Computed values

At the r²SCAN level, AuCuO [#11] shows an average first-shell bond length around the Au site of 2.746 angstrom.

At the GGA-PBEsol level, Au$_{5}$PS$_{4}$Cl$_{2}$ [#8] (remark: doubtful: a label or description may not fit the structure that was computed) shows an average first-shell bond length around the Au site of 2.530 angstrom.